Simulation summary

Task: estimate the B3LYP-D4/C-PCM with no outer waters result for aqueous [Ge(C4H4O6)(OH)2(H2O)] (trigonal bipyramidal, singlet, ligand bound by 1 alcohol O and 1 carboxyl O, protonated at alcohol O and carboxyl O; ligand, in any protonation state: L-tartrate).
Answer: bond length from Ge to the ligand's alcohol O 1.805 Å, Ge–O coordination distance for the bound carboxyl group 1.903 Å, r(Ge-OH) 1.776 Å and Ge–O(H2O) bond length 2.085 Å